Calculated properties

CrOBrCl3 (P1); r2SCAN+rVV10 (remark: doubtful: a missing or small moment may come from starting with too little spin, or none); computed band gap: 0.17 eV
InB3N4 (Amm2), under biaxial strain of +0.75% in the (010) plane; GGA-PBEsol; computed band gap: 0.80 eV
C11H12FIN4O3 (P1); DFT-LDA; computed band gap: 2.85 eV
Zn2Cu2Mg3P4 (P-3m1), -2.4% [11-20] uniaxial strain, lateral dimensions fixed; HSE; computed band gap: 0.00 eV